Compound & Symmetry & System & Method & Remark & Result \\
\hline
HfSeTe & No. 156 & two-dimensional crystal, 1 monolayer & LDA & doubtful: it includes the strain energy of another functional's geometry & formation energy -1.00 eV per atom \\
Ga$_2$TeSe & No. 156 & two-dimensional crystal, 2 ML & r2SCAN & - & electron affinity 3.77 eV \\
BaSrZr2O6 & I-42m & Nb substituting for Zr, 1 in 8 & PBEsol & - & substitution energy 2.62 eV \\
SnCdSeTe & R3m & (11-20) surface, 8.7 Å film & PBE & - & ionization energy 4.74 eV \\
Mo3Ag2 & C2/m & (100) surface, 20.4 Å film & rev-vdW-DF2 & doubtful: it includes the strain energy of another functional's geometry & surface energy 2.81 J/m² \\
CoNiGeSi & Pmc21 & - & PBEsol & - & density of states within about 0.2 eV of the Fermi level 0.343 states/eV per atom \\
AgCu$_2$Sn & No. 31 & substitutional In on the Sn site, site fraction 1/8 & PBE & - & density of states within about 0.4 eV of the Fermi level 0.265 states/eV per atom \\
SnGeO$_4$ & No. 65 & - & PBEsol & - & lattice constant a 6.451 Å; lattice constant b 6.562 Å; lattice constant c 3.060 Å \\
indium monotelluride & No. 160 & two-dimensional crystal, 2 ML & revPBE+D3(BJ) & doubtful & ionization energy 4.95 eV \\
Hf$_6$CN$_5$ (100) & No. 12 & 13.5-Å-thick slab & r2SCAN & - & calculated band gap 0.00 eV \\
TiTa$_2$ & No. 164 & - & PBE & - & density of states within about 0.2 eV of the Fermi level 1.597 states/eV per atom \\
CoNi$_4$Si$_{10}$ & No. 139 & - & TPSS & - & density of states within about 0.4 eV of the Fermi level 0.231 states/eV per atom \\
orthorhombic platinum silicide (010) & No. 62 & 7.3-Å-thick slab & PET-OMat-S (machine-learned potential) & - & surface energy 1.39 J/m² \\
WMoSSe$_3$ & No. 8 & two-dimensional crystal, 1 monolayer & LDA & doubtful & ionization energy 5.74 eV \\
Na10In2Se3S5 & P1 & - & PBEsol & - & volume 24.1 Å³ per atom \\
HfSSe & - & I substituting for S in a sheet, 25% I & r2SCAN & doubtful & work function 4.37 eV \\